DFT results

## amorphous In-Ga-Zn oxide (In:Ga:Zn = 1:3:6), Ga atom (with a share of the trapped electrons; neighbours O at 1.87, 1.99, 2.00 and 2.07 Å; nearest metal Ga at 2.47 Å; 2.6 Å from the defect) at interstitial H (charge -1; as a hydroxyl; nearest metals Zn at 2.4 Å, In at 2.6 Å, Ga at 2.6 Å, Ga at 2.6 Å and Zn at 2.7 Å)
HSE06 ΔSCF on r2SCAN geometries results
remark: not checked against measurements; a learned potential made the glass; metals trap two of the electrons, and in HSE06 such forms are almost never as stable as charge +1; without the cell's charged background, about 0.2 eV higher per unit of positive charge
Ga 2p core-level binding energy shift relative to the Ga average in the defect-free film: -0.41 eV

## amorphous In-Ga oxide (In:Ga = 1:5), Ga atom (with a share of the trapped electrons; neighbours O at 1.97, 2.00, 2.08 and 2.10 Å; nearest metal Ga at 2.52 Å; 1.55 Å from the defect) at an O vacancy with one H 2.2 Å away (charge -1; as H on metal; the missing O was bonded to 3 Ga; the metals nearest to the vacant site are Ga at 1.5 Å, Ga at 1.6 Å, Ga at 2.2 Å, In at 3.2 Å and Ga at 3.4 Å)
LAK ΔSCF on r2SCAN geometries results
remark: not checked against measurements; a learned potential made the glass; metals trap two of the electrons, and in HSE06 such forms are almost never as stable as charge +1; without the cell's charged background, about 0.2 eV higher per unit of positive charge
Ga 2p core-level binding energy shift relative to the Ga average in the defect-free film: -0.20 eV